Computed values

compound, space group, case, theory, remark, result
amorphous InGaZnO4 quenched at 3 K/ps, -, "O atom (bonded to 1 In, 2 Ga and 1 Zn; 2.83 Å from the defect) at an O vacancy (charge +2; the missing O was bonded to 1 In, 1 Ga and 2 Zn; nearest metals Zn at 2.2 Å, In at 2.5 Å, Ga at 2.7 Å, Zn at 3.0 Å and In at 3.5 Å)", HSE06 on r2SCAN geometries, such values missed their lab check; a learned potential made the glass; includes a lasting rearrangement of the glass, ¹⁷O quadrupole coupling constant (C_Q) 3.16 MHz
amorphous HfO2 surface at a coverage of 6.7 OH per nm², -, "surface O atom (bonded to Hf, and to Si of the adsorbate; accepting an H bond from O; 1.1 Å below the adsorbate-free surface's top heavy atom) beside reacted SiCl4 (split into Cl3Si (on O) and Cl (on Hf)), adsorbed at a surface density of 0.84 × 10¹⁴ per cm²", r2SCAN+rVV10, "one small patch, and a learned potential made the glass; other products may be lower", "interatomic distance between bonded O and Hf atoms 2.12 Å; oxygen–silicon bond distance to the adsorbate 1.59 Å; H-bond distance as acceptor, measured to the H on the donor O 1.67 Å"
"free-standing ZrO2 slab (parent phase: polar orthorhombic Pca21, orientation: (110), cation layers: 16)", -, "polar axis along c, clean surfaces", r2SCAN+rVV10, not checked against measurements, "out-of-plane distance between metal-ion layers 7 and 8, numbered from each free surface and averaged over the two 1.596 Å; out-of-plane distance between metal-ion layers 8 and 9, numbered from each free surface and averaged over the two 2.053 Å"
4H-SiC, "P6_3mc, no. 186", "interstitial C (C_{i}), total magnetic moment 1 μB for q = -1 and 0 μB for q = -2", r²SCAN, such values missed their lab check, "relaxation energy in charge state -1, from the equilibrium geometry of charge state -2 0.42 eV; S (q = -1, from the q = -2 geometry) 7.1; effective vibrational quantum ħΩ at charge -1 along the generalized coordinate Q between charge states -1 and -2 52 meV; relaxation energy in charge state -2, from the equilibrium geometry of charge state -1 0.39 eV; S (q = -2, from the q = -1 geometry) 6.1; effective vibrational quantum ħΩ at charge -2 along the generalized coordinate Q between charge states -1 and -2 57 meV"